crystal & method & remark & rate per path of descending the step by a hop (25 °C) [s⁻¹] & rate per path of descending the step by a hop (100 °C) [s⁻¹] & rate per path of descending the step by a hop (250 °C) [s⁻¹] & rate per path of descending the step by a hop (400 °C) [s⁻¹] \\
\hline
a single Ir adatom at an A step (with a square microfacet), with Cu in every second site of its edge, of Ir(111) & transition-state theory on PBEsol with r²SCAN+rVV10's prefactor & the same calculation in r2SCAN+rVV10 missed its lab check on barriers; the added element's arrangement is assumed & 1.7e-09 & 3e-05 & 2.1 & 1000 \\
a single Ru adatom at a close-packed step of fcc Co(100) & transition-state theory on r²SCAN+rVV10 with RPBE's prefactor & this method missed its lab check on barriers; the adatom is metastable, as it's lower once it enters or rearranges the surface & 5.5e-09 & 7.9e-05 & 4.4 & 1900 \\
isolated Cu adatom at a close-packed step edge of Rh(100) & transition-state theory on PBEsol & the same calculation in r2SCAN+rVV10 missed its lab check on barriers & 0.00041 & 0.66 & 3000 & 320000 \\
a single Ir adatom at an A step (with a square microfacet) of Ru(0001) & transition-state theory on RPBE with PBEsol's prefactor & the same calculation in r2SCAN+rVV10 missed its lab check on barriers & 0.048 & 27 & 38000 & 2.1e+06 \\
Cu/Cu(111), single adatom at a B-type step with alternating Cu and Ta edge atoms & transition-state theory on r²SCAN+rVV10 & this method missed its lab check on barriers; the adatom is metastable, as it's lower once it enters or rearranges the surface; the added element's arrangement is assumed & 1.5e+08 & 1e+09 & 9.6e+09 & 3.3e+10 \\
a single Cu adatom at an A step (with a square microfacet) of Pt(111) & transition-state theory on PBEsol & the same calculation in r2SCAN+rVV10 missed its lab check on barriers & 1.4e+07 & 1.6e+08 & 2.6e+09 & 1.2e+10 \\
a single Ni adatom at a B step (with a triangular microfacet) of Ni(111) & transition-state theory on r²SCAN+rVV10 with RPBE's prefactor & this method missed its lab check on barriers & 3.1 & 750 & 400000 & 1.3e+07 \\
single ruthenium adatom at an A-type step, with its square microfacet, on Ag(111) & transition-state theory on RPBE with r²SCAN+rVV10's prefactor & the same calculation in r2SCAN+rVV10 missed its lab check on barriers; the adatom is metastable, as it's lower once it enters or rearranges the surface & 500 & 43000 & 6.8e+06 & 1.1e+08 \\
a single Mo adatom at a close-packed step, with Si in every second site of its edge, of Mo(110) & transition-state theory on r²SCAN+rVV10 & this method missed its lab check on barriers; the adatom is metastable, as it's lower once it enters or rearranges the surface; the slab's magnetism may be an artefact; the added element's arrangement is assumed & 2.8e-15 & 8e-10 & 0.0014 & 3.8 \\
isolated Ir adatom at a close-packed step edge of Ta(110) & transition-state theory on PBEsol & the same calculation in r2SCAN+rVV10 missed its lab check on barriers & 4.4e-19 & 5.9e-13 & 5.6e-06 & 0.042 \\
a single Cu adatom at an A step (with a square microfacet) of Al(111) & transition-state theory on r²SCAN+rVV10 & this method missed its lab check on barriers & 2.4e+06 & 4.1e+07 & 1e+09 & 6.1e+09 \\